At the DFT-PBE level, LuScTi2O7 in C2/c, #15 shows a calculated bandgap energy of 3.62 eV.